Crystal; Space group; System; Functional; Remark; Result
NiCO3; R-3c; neutral C_i, 40-site supercell; r²SCAN; not the ground state; maximum host-atom displacement 0.644 Å
MgGeNb2O8; Cm; neutral Mg interstitial, 36-atom cell; r²SCAN; doubtful: two programs disagree under PBEsol; "net spin magnetic moment per cell 0.000 μ_B; maximum local spin moment 0.387 μ_B"
Nb2TaSc3C6 (010) surface; C2/m; 14.3-Å-thick slab; r²SCAN; -; "average nearest-neighbor distance 2.183 Å; separation of the film's two opposite outermost atomic planes 12.75 Å; minimum atomic pair distance r_min 2.050 Å"
Cr3C; Pnma; -; MACE-MPA-0 (machine-learned potential); -; formation energy per atom -0.1 eV per atom
MgZrO3; R-3; (11-20) surface, 10.7 Å film; HISS; -; calculated bandgap 5.8 eV
MgZn3SSe3; Cm; (010) surface, 6.0 Å film; GGA-PBEsol; -; ionization potential 6.0 eV
As4O2SeS3; Cm; -; DFT-LDA; doubtful: it includes the strain energy of another functional's geometry; mixing enthalpy with respect to C2/m As2OS2 and C2/m As2OSe2 5.837 meV/atom
Cs3PS3; R3m; neutral v_Cs, 28-site supercell; DD-RSH-CAM; doubtful; calculated widest gap in the density of states around EF 2.354 eV
AlGaCu2S4; I-42m; Cl_S, on 1 of 16 sublattice sites; DD-RSH-CAM; doubtful; "calculated widest gap in the density of states around EF 1.317 eV; net spin magnetic moment per cell 0.500 μ_B; maximum local spin moment 0.182 μ_B"
SnSrS2F (100) surface; P4/nmm; 3.9-Å-thick slab; GGA-PBEsol; -; near-Fermi-level density of states (DOS, window half-width ≈ 0.2 eV) 0.700 states/eV per atom
Ni2SrSi2N; I4/mmm; -; r²SCAN; -; "cell parameter a 3.826 Å; cell parameter along the c axis 11.83 Å; mass per unit volume 5.275 g/cm3; average nearest-neighbor distance 2.073 Å; minimum atomic pair distance r_min 1.728 Å"
Zr8C3N5; Cm; neutral v_C (site 3 of 3), relative to the pure elements, supercell of 48 atoms; DFT-LDA; doubtful: it includes the strain energy of another functional's geometry; formation enthalpy 1.3 eV
ilmenite TiMgO3; -; Cd_Ti, 25% Cd doping; HSE; -; "cell parameter a 5.106 Å; cell parameter along the c axis 14.15 Å; ΔV/V (per-atom volumes) 4.570 %"
delafossite PdCoO2; R-3m; As substituting for O, 1 in 14; r²SCAN; -; "cell parameter a 2.862 Å; cell parameter along the c axis 18.16 Å; mean dopant-site bond length (CN = 4) 2.155 Å; ΔV/V (per-atom volumes) 4.957 %"
AlPd4La; Cmmm; Hf_La, on 1 of 6 sublattice sites; HSE; -; near-Fermi-level density of states (DOS, window half-width ≈ 0.4 eV) 0.322 states/eV per atom
AlV2C; -; (11-20)-oriented film, around 7 Å in thickness, indices relative to the ordered structure's axes, outermost Al exchanged for Si; HSE; -; calculated bandgap 0.0 eV
YNi4Sb2; P42/mnm; neutral Y vacancy, 28-atom cell; r²SCAN; -; near-Fermi-level density of states (DOS, window half-width ≈ 0.4 eV) 0.829 states/eV per atom
Al2BP3; -; (100)-oriented film, around 7 Å in thickness, indices relative to the ordered structure's axes, outermost P exchanged for As; GGA-PBEsol; -; CBM depth below vacuum 4.7 eV
Ti3TaC4; Pm-3m; -; HISS; -; near-Fermi-level density of states (DOS, window half-width ≈ 0.4 eV) 0.175 states/eV per atom
GaAuCr4C2; P-6m2; B_C, on 1 of 8 sublattice sites; r²SCAN+rVV10; doubtful: the cells may be in different spin or electronic states, so their differences needn't come from the stated change; near-Fermi-level density of states (DOS, window half-width ≈ 0.4 eV) 0.684 states/eV per atom
HfTiZr2Se2Te6; P1; -; rVV10; -; "near-Fermi-level density of states (DOS, window half-width ≈ 0.4 eV) 0.365 states/eV per atom; mixing enthalpy with respect to Cm HfZrSeTe3 and Cm TiZrSeTe3 2.583 meV/atom"
Bi2Na3K3; P3m1; -; r²SCAN; -; conduction-band effective mass 0.08 m₀
Nb2Hf2S7Te; Cm; -; r²SCAN+D3(BJ)-ATM+SOC; -; near-Fermi-level density of states (DOS, window half-width ≈ 0.4 eV) 0.451 states/eV per atom
Li6S2Se; I4/mmm; -; PET-OMat-S (machine-learned potential); -; lowest optical phonon frequency at Γ (imaginary shown as negative) 115.3 cm^-1
OsBaF6 (11-20) surface; R-3m; 3.8-Å-thick slab; HISS; -; ionization potential 7.2 eV
ZrNH (110) surface; F-43m; 3.5-Å-thick slab; r²SCAN+SOC; -; ionization potential 5.1 eV
PdNa2H6; Fm-3m; -; r²SCAN; -; formation energy per atom -0.2 eV per atom
Ge3Si (110) surface; I-42d; H-terminated 11.9 Å slab; HSE; -; calculated bandgap 1.5 eV
Pt5Ge; C2/m; neutral v_Pt (next to 1 Ge and 11 Pt), supercell of 36 atoms, under platinum-rich conditions; r²SCAN; -; formation enthalpy 0.7 eV
Hf2ZrNbN3; R3m; (11-20) surface, 7.9 Å film; r²SCAN; -; "average nearest-neighbor distance 2.114 Å; separation of the film's two opposite outermost atomic planes 6.597 Å; minimum atomic pair distance r_min 2.014 Å"
In3Se2S; P3m1; I_Se (site 1 of 4), on 1 of 12 sublattice sites; HSE06+D3(BJ); -; "calculated widest gap in the density of states around EF 1.066 eV; calculated E_LUMO − E_HOMO 0.000 eV"
Pd4Au4Ag; I4/mmm; (100) surface, 8.4 Å film; GGA-PBEsol; -; surface energy 1.7 J m-2